DFT-PBEsol predicts that copper substituting for iron (Cu<sub>Fe</sub>) (14-fold site) in VFe<sub>4</sub>Al<sub>3</sub> (P4/mmm) (1/16 substitution) has a lattice constant a of 2.842 Å, a lattice constant c of 11.37 Å, a mean distance from the doped site to its 14 nearest neighbours of 2.643 Å and a change in volume per atom of 0.591 %.

DFT-HSE06 gives pyrite-type RhO<sub>2</sub>(110) surface (thickness t = 10.2 Å) a theoretical band gap of 0.0 eV.

DFT-r2SCAN predicts that a neutral tin-on-iridium antisite defect (Sn<sub>Ir</sub>) in Sc<sub>3</sub>Ir<sub>2</sub>CoSn<sub>3</sub> (P-62m) (27-site supercell) has a mean outward shift of the defect site's first shell of neighbours of 0.160 Å and a largest shift of a host atom of 0.203 Å.

r2SCAN+rVV10 gives CaCoSi (P4/nmm) a formation energy of -0.5 eV/atom.